Computed values

r²SCAN+U gives KCrF3 (space group P4/mmm) a net spin moment of 0.00 Bohr magnetons per atom.

r2SCAN meta-GGA gives Mg1 O6 Ru1 V1 (space group P-421m) a net spin moment of 0.00 Bohr magnetons per atom.

HSE06 hybrid DFT gives Nb2 O6 Sr1 (space group Pmm2) a net spin moment of 0.00 Bohr magnetons per atom.

r2SCAN meta-GGA gives Ba1 La1 Mn1 O4 (space group I4mm) a net spin moment of 0.00 Bohr magnetons per atom.

r²SCAN+rVV10 gives Bi1 O3 Rb1 (space group Cmmm) a net spin moment of 0.00 Bohr magnetons per atom.

DFT (PBE) predicts that F4 Gd3 N2 Na1 (space group P-3m1) has a net spin moment of 0.00 Bohr magnetons per atom.

r²SCAN+rVV10 gives ScBe3As3 (space group P63/mmc) a net spin moment of 0.00 Bohr magnetons per atom.

DFT (PBE) predicts that Al1 B2 Lu1 O6 (space group R-3) has a net spin moment of 0.00 Bohr magnetons per atom.

r2SCAN meta-GGA predicts that Fe2 O8 Sr3 (space group R-3m) has a net spin moment of 0.00 Bohr magnetons per atom.

r2SCAN meta-GGA gives Ba1 Cd1 Pb1 (space group P-6m2) a net spin moment of 0.00 Bohr magnetons per atom.

r2SCAN meta-GGA predicts that Co3 Ni2 Pt1 (space group P-62m) has a net spin moment of 1.27 Bohr magnetons per atom.

r2SCAN meta-GGA predicts that Al2 Mg1 S4 (space group P-3m1) has a net spin moment of 0.00 Bohr magnetons per atom.